At the r2SCAN+rVV10//rev-vdW-DF2 level, Mo(N(CH3)2)4(ads) → Mo(CH3NCH2)(N(CH3)2)3(ads) + H(ads) on the Mo(110) surface precovered with 9.1 NH per nm² (supercell area of 1.75 nm²) (remark: the same calculation in rev-vdW-DF2 missed its lab check on clean surfaces' barriers; the layer rearranges into a higher form than its reference, and a lower one may exist; the layer has a lower arrangement that the search missed) shows an activation barrier from the adsorbed reactant of 0.57 eV.
At the rev-vdW-DF2 level, Rh(CH2CHCH2)2(a) → Rh(CH2CHCH2)(a) + CH2CHCH2(a) on the rhodium (100) surface (remark: this method missed its lab check) shows an activation barrier from the adsorbed reactant of 0.28 eV.
At the optB88-vdW//rev-vdW-DF2 level, the reaction RuCp2* → Ru(cyclo[CCHCHCHCH])(Cp)* + H* on Ru(0001) precovered with 3.8 CO per nm² (1.59 nm² cell) (remark: the same calculation in rev-vdW-DF2 missed its lab check on clean surfaces' barriers) shows an activation barrier from the adsorbed reactant of 0.34 eV and an energy of the transition state less that on the clean surface, both relative to the gas of -0.35 eV.
At the r2SCAN+rVV10//rev-vdW-DF2 level, the reaction Ru(tmm)(CO)3* → Ru(CO)3* + tmm* on Al-terminated RuAl(100) precovered with 3.1 CH3CH(CH2)CH3 per nm² (1.61 nm² cell, tmm: trimethylenemethane) (remark: the same calculation in rev-vdW-DF2 missed its lab check on clean surfaces' barriers; only an estimate, as no saddle converged) shows an activation barrier from the adsorbed reactant of 3.16 eV and an energy of the transition state relative to the gas-phase reactant of 2.07 eV.
According to rev-vdW-DF2, the elementary step CH3CH2I* → CH2CH2I* + H* on PF3-covered Ir(111) with 2.9 preadsorbed PF3 per nm² (supercell area of 1.03 nm²) (remark: this method missed its lab check on clean surfaces' barriers) has an activation barrier from the adsorbed reactant of 1.06 eV, a reverse activation barrier from the separately adsorbed products of 0.98 eV and an energy of the transition state less that on the clean surface, both relative to the gas of 0.78 eV.